Compound & Symmetry & Case & Theory & Result \\
\hline
WS$_2$ & - & neutral missing W atom in a sheet, 36-atom host supercell & PBE & conduction band minimum below the vacuum level 5.29 eV \\
tetragonal HfO$_2$ (100) surface & - & 5.3 Å slab & revPBE & ionization potential (IP) 4.43 eV \\
RuRhAl$_2$ & - & (110)-oriented film, approximately 10 Å thick, with Si on the outermost Al sites & PBEsol & average nearest-neighbor distance 2.508 Å; geometric thickness (center to center of the outermost atoms) 8.384 Å; substituent–host nearest-neighbor distance in the film 2.440 Å \\
Na$_3$Cl$_2$Br & P-6m2 & neutral missing Na atom (next to 6 Cl), 24-atom host supercell & PBEsol & theoretical largest gap near E$_F$ 4.614 eV; theoretical energy gap between occupied and unoccupied states 0.000 eV \\